[optB88-vdW] trigonal Ag₂CoAl intermetallic (P3m1, no. 156), at 2.5 GPa: density of states within about 0.2 eV of the Fermi level = 0.613 states/eV per atom, mean Fermi velocity = 4.124 10⁵ m/s, spin polarisation near the Fermi level = -33.29 %, largest spin moment on one atom = 1.058 μB
[r²SCAN] TaPtS3Se, sheet, -1% biaxial strain in its plane: density of states within about 0.2 eV of the Fermi level = 0.592 states/eV per atom